## (111) Y₆In₂C surface in Fm-3m, cubic, slab thickness = 11.2 Å
HSE06 hybrid DFT results
remark: doubtful: it includes the strain energy of another functional's geometry
surface energy: 1.00 J/m2

## Sn5BiSe6 in C2/m, (010) surface, 18.6 Å film
r2SCAN meta-GGA results
surface energy: 0.24 J/m2

## CoAg2Cu3 in P-3m1, (10-10) surface, 9.2 Å film
HSE06 hybrid DFT results
remark: doubtful: it includes the strain energy of another functional's geometry
surface energy: 1.03 J/m2

## (110) Sr₂MgAu surface in P4/mmm, tetragonal, slab thickness = 8.1 Å
r2SCAN meta-GGA results
surface energy: 0.53 J/m2

## Hf3NbCN2 in Imm2, (010) surface, 11.3 Å film
GGA-PBEsol results
surface energy: 1.69 J/m2

## (10-10) ordered Ba₀.₅Ca₀.₅F surface in R-3m, rhombohedral, slab thickness = 7.5 Å
HSEsol results
remark: doubtful: it includes the strain energy of another functional's geometry
surface energy: 0.51 J/m2

## (0001) hcp Sn surface in P6₃/mmc, hexagonal, slab thickness = 5.3 Å
r2SCAN meta-GGA results
surface energy: 0.21 J/m2
lab value: Sn (I41/amd): mean surface energy 0.685 J/m² (at the melting point)

## (100) TaWO₄ surface in Pmn2₁, orthorhombic, slab thickness = 4.1 Å
DFT-LDA results
remark: doubtful: it includes the strain energy of another functional's geometry
surface energy: 2.12 J/m2

## (100) ordered Ga₀.₅Al₀.₅As surface in Imm2, orthorhombic, slab thickness = 3.7 Å
GGA-PBEsol results
surface energy: 0.36 J/m2

## In2Al3As5 in Cm, (010) surface, 4.1 Å film
r2SCAN meta-GGA results
surface energy: 0.58 J/m2

## (11-20) RaCa₂As₂ surface in P-3m1, trigonal, slab thickness = 7.3 Å
MS0 results
remark: doubtful: it includes the strain energy of another functional's geometry
surface energy: 0.73 J/m2

## ZrNb2N in P4/nmm, (100) surface, 4.9 Å film
DFT-LDA results
remark: doubtful: it includes the strain energy of another functional's geometry
surface energy: 2.59 J/m2

## MoNi4 in I4/m, (100) surface, 11.3 Å film
r2SCAN meta-GGA results
surface energy: 3.04 J/m2

## (010) TiVO₄ surface in Imm2, orthorhombic, slab thickness = 5.6 Å
SOGGA results
remark: doubtful: it includes the strain energy of another functional's geometry
surface energy: 0.66 J/m2

## (100) FeRh₂Pt surface in I-4m2, tetragonal, slab thickness = 5.7 Å
r2SCAN meta-GGA results
surface energy: 2.38 J/m2

## (110) Ca₅RhPd₄ surface in P4/mmm, tetragonal, slab thickness = 5.0 Å
SevenNet-0 (machine-learned potential) results
surface energy: 0.53 J/m2

## (101) Ir₃Ge surface in I4/mcm, tetragonal, slab thickness = 8.8 Å
HSE06 hybrid DFT results
remark: doubtful: it includes the strain energy of another functional's geometry
surface energy: 2.27 J/m2

## (10-10) CaNi₂ surface in P6₃/mmc, hexagonal, slab thickness = 13.0 Å
r2SCAN meta-GGA results
surface energy: 1.07 J/m2

## (100) SrCuGaSi₂ surface in I-4m2, tetragonal, slab thickness = 4.3 Å
r2SCAN meta-GGA results
surface energy: 0.90 J/m2

## (100) CaIrGa₃ surface in I4mm, tetragonal, slab thickness = 8.4 Å
DFT-LDA results
remark: doubtful: it includes the strain energy of another functional's geometry
surface energy: 1.12 J/m2

## triclinic CuWO4 in P-1, (110) surface, 3.4 Å film
PET-OMat-S (machine-learned potential) results
remark: not the ground state
surface energy: 0.42 J/m2

## (001) Ag₄Zn₂Ga₅ surface in C2/m, monoclinic, slab thickness = 12.6 Å
HSE06 hybrid DFT results
remark: doubtful: it includes the strain energy of another functional's geometry
surface energy: 0.87 J/m2

## (11-20) L11-ordered AuCu surface, slab thickness = 12.7 Å
HSE06 hybrid DFT results
remark: doubtful: it includes the strain energy of another functional's geometry
surface energy: 1.13 J/m2

## SnBiSe3 in P21/m, (010) surface, 6.0 Å film
PET-OMat-S (machine-learned potential) results
surface energy: 0.31 J/m2